PBEsol on HSE06 geometries run on beta-SiC, vanadium-on-Si substitution, 3C polytype, charge 0, spin 1/2, about D2d symmetry, nucleus: Si with 4 C at 1.89 Å, 4.36 Å from the atom with the most spin, mean of 4 alike (remark: not a gapped ground state in this method) finished: Voronoi spin population of the atom = 0.002 electrons
r²SCAN on HSE06 geometries run on monoclinic HfO2 (P2_1/c, #14), Sc-on-Hf substitution complexed with a Mg-on-Hf substitution, charge 0, spin 1/2, about C1 symmetry, nucleus: Hf with 7 O at 2.05 to 2.31 Å, 3.12 Å from the atom with the most spin finished: Voronoi spin population of the atom = -0.006 electrons
r²SCAN on HSE06 geometries run on monoclinic ZrO2, W-on-Zr substitution, charge +1, spin 1/2, about C1 symmetry, nucleus: Zr with 7 O at 2.04 to 2.27 Å, 3.33 Å from the atom with the most spin finished: Voronoi spin population of the atom = 0.002 electrons
HSE06 run on w-AlN, Al vacancy complexed with an Y-on-Al substitution, charge 0, spin 3/2, about Cs symmetry, nucleus: Al with 4 N at 1.87 to 1.88 Å, 1.88 Å from the atom with the most spin, mean of 2 alike finished: Voronoi spin population of the atom = 0.001 electrons, s-orbital spin population in the atom's PAW sphere = -0.003 electrons, local p-channel spin population (PAW-sphere projection) = -0.005 electrons, d-orbital spin population in the atom's PAW sphere = 0.005 electrons
DD-PBE0 on HSE06 geometries run on alpha-Al2O3, La-on-Al substitution complexed with a Ga-on-Al substitution, charge -1, spin 1/2, about C1 symmetry, nucleus: Al with 6 O at 1.84 to 1.98 Å, 3.67 Å from the atom with the most spin (remark: this charge is never the stable one) finished: Voronoi spin population of the atom = 0.002 electrons
PBEsol on HSE06 geometries run on diamond cubic Si (Fd-3m), Ag on Si's site, charge +1, spin 1, about Cs symmetry, nucleus: Ag with 4 Si at 2.47 to 2.54 Å, part of the defect, 2.49 Å from the atom with the most spin (remark: the ground state is unsure) finished: Voronoi spin population of the atom = 0.257 electrons
HSE06 run on hexagonal La2O3 (P-3m1), Y on La's site next to a vacancy of O, charge -1, spin 1/2, on the O site with 6 La at a mean 2.73 Å, about C1 symmetry, nucleus: La with 7 O at 2.37 to 2.91 Å, 3.73 Å from the atom with the most spin (remark: this charge is never the stable one; the defect's images may have set the spin's place) finished: Voronoi spin population of the atom = 0.078 electrons, local p-channel spin population (PAW-sphere projection) = 0.003 electrons, d-orbital spin population in the atom's PAW sphere = 0.034 electrons, f-electron spin density integrated over the atomic PAW sphere = 0.009 electrons
HSE06 run on zinc-blende GaP, Mg-on-Ga substitution complexed with a Mg-on-Ga substitution, charge -1, spin 1/2, about C2v symmetry, nucleus: P with 4 Ga at 2.36 to 2.37 Å, 7.71 Å from the atom with the most spin, mean of 2 alike (remark: probably depends on the cell's size) finished: Voronoi spin population of the atom = 0.024 electrons, s-orbital spin population in the atom's PAW sphere = 0.001 electrons, local p-channel spin population (PAW-sphere projection) = 0.016 electrons